Computed values

crystal	space group	system	theory	result
CaCu2GeSe4	I-4, #82	-	PET-OMat-S (machine-learned potential)	lowest zone-centre optic mode frequency (negative when imaginary) 33.87 cm-1
ordered In0.25Al0.75As0.5P0.5	P3m1, #156	-0.5% uniaxial strain along [11-20]	GFN1-xTB (tight binding)	average volume per atom 23 Å3/atom